DFT (PBEsol) run on Li2ZrMoO6 (R3, no. 146), pressurized to 2.5 GPa finished: calculated band gap = 2.56 eV
PW91 run on Mn3Co3GaGe (P4mm, no. 99) finished: calculated band gap = 0.00 eV
hybrid DFT (HSE06) run on InSe, sheet, +1% biaxial strain in its plane (remark: doubtful: the step to a band edge, which was taken from another method's bands, may not hold here) finished: calculated band gap = 1.96 eV
PBE0 run on ScAu2FeO4 (C2/m, no. 12), (001) biaxial strain, ε = -0.5% finished: calculated band gap = 2.06 eV